First-principles data

- pristine (100) surface of TiN, reaction Hf(MeCp)2Me2 → C14H19Hf* + H* (by C-H scission, with the H going to the surface's N; Hf(MeCp)2Me2 = dimethylbis(methylcyclopentadienyl)hafnium), A = 1.78 nm² per cell: optB88-vdW//r2SCAN+rVV10 (remark: r2SCAN+rVV10 missed its lab check on barriers) ETS − EIS, with the adsorbed state as initial state (IS) 1.23 eV, apparent activation energy relative to the separated reactants 0.03 eV
- aminated (001) surface of monoclinic HfO2 with bridging NH2 and OH densities of 3.8 and 3.8 nm⁻², respectively, reaction O-H* + MoOCl4 → O-MoOCl3* + HCl, 1.06 nm² supercell, gas pressure 10 Pa: transition-state theory on rev-vdW-DF2//r2SCAN+rVV10 (remark: this method missed its lab check on sticking probabilities; a higher saddle may lie on the way; an unconfirmed saddle; from a constrained structure, not a true saddle; the slab has a lower form; with estimated vibrations) base-10 logarithm of the per-site net rate in s⁻¹ at 150 °C, assuming no competing reactions 3.9, base-10 logarithm of the per-site net rate in s⁻¹ at 250 °C, assuming no competing reactions 3.6, base-10 logarithm of the per-site net rate in s⁻¹ at 350 °C, assuming no competing reactions 3.3, base-10 logarithm of the per-site net rate in s⁻¹ at 450 °C, assuming no competing reactions 3.0
- bare Ru(0001) slab, H2 adsorbed on a full inhibitor layer of 2,2,6,6-tetramethyl-3,5-heptanedione (enol) (bound by Hthd → C11H19O2* + ½ H2; 1.9 per nm²), A = 1.57 nm² per cell: r2SCAN+rVV10 d_min(H_molecule–Ru_surface) 1.73 Å, relative lengthening of the adsorbate's most stretched H-H bond on adsorption 20 %, q_Bader of the adsorbed molecule -0.01 e
- amorphous SiO2 with 4.1×10¹⁴ OH/cm², reaction O-[C3H9Si]* + SiH2I2 → O-SiH2I* + [C3H9Si]I at a full inhibitor layer of (dimethylamino)trimethylsilane (bound by SiMe3(NMe2) + H* → SiC3H9* + C2H7N; 2.8 per nm²), less one molecule per cell,, 1.45 nm² supercell, gas pressure 10 Pa: transition-state theory on ωB97M-V//r2SCAN+rVV10 (remark: not checked against measurements; one patch of a glass that a learned potential made; the slab has a lower form; with estimated vibrations) base-10 logarithm of the per-site net rate in s⁻¹ at 250 °C, assuming no competing reactions -18.4, base-10 logarithm of the per-site net rate in s⁻¹ at 400 °C, assuming no competing reactions -14.5, base-10 logarithm of the per-site net rate in s⁻¹ at 550 °C, assuming no competing reactions -12.0
- bare W(110) slab, reaction [C4H9S]* + ZrCp(NMe2)3 → NMe2* + [C4H9S]Zr(C5H5)(NMe2)2 (ZrCp(NMe2)3 = (cyclopentadienyl)tris(dimethylamido)zirconium) at a full inhibitor layer of butanethiol (bound by BuSH → C4H9S* + ½ H2; 6.1 per nm²), 1.48 nm² supercell, gas pressure 10 Pa: transition-state theory on optB88-vdW//r2SCAN+rVV10 (remark: not checked against measurements; an inhibitor lifts off the surface, over an unknown barrier; from a constrained structure, not a true saddle; the final products' energy is unknown; with estimated vibrations) base-10 logarithm of the per-site net rate in s⁻¹ at 150 °C, assuming no competing reactions -101.0, base-10 logarithm of the per-site net rate in s⁻¹ at 250 °C, assuming no competing reactions -83.1, base-10 logarithm of the per-site net rate in s⁻¹ at 350 °C, assuming no competing reactions -70.9
- bare Cu(111), reaction HfCl4 → HfCl3* + Cl* at a full inhibitor layer of diethyl disulfide (bound by Et2S2 → 2 C2H5S*; 2.7 per nm²), less one molecule per cell,, 1.48 nm² cell, gas at 10 Pa: transition-state theory on rev-vdW-DF2//r2SCAN+rVV10 (remark: not checked against measurements; the inhibitors move aside, over an unknown barrier; the reference layer relaxed to a lower form; with estimated vibrations) Arrhenius activation energy at 250 °C, relative to the adsorbed state 0.48 eV, log10 of the forward rate constant from the adsorbed state (s⁻¹) at 250 °C 8.5, log10 kr (reverse reaction, kr in s⁻¹) at 250 °C 8.6, log10 of the site-normalised forward rate (s⁻¹) at 250 °C, reverse step neglected 4.1